Simulation summary

r²SCAN gives dissolved Na in NiAl [Pm-3m] (rich limits set by the pure elements or spontaneous vacancies, ignoring other compounds) (remark: this method missed its lab check; this route is in doubt) an activation energy for Ni-vacancy-mediated diffusion at equilibrium under Ni-rich conditions, referenced to the most stable site of 5.50 eV, an equilibrium E$_a$ for Al-vacancy-assisted diffusion from the ground-state site, Ni-rich of 2.93 eV, an equilibrium E$_a$ for Ni-vacancy-assisted diffusion from the ground-state site, Al-rich of 2.78 eV and an activation energy for Al-vacancy-mediated diffusion at equilibrium under Al-rich conditions, referenced to the most stable site of 4.44 eV.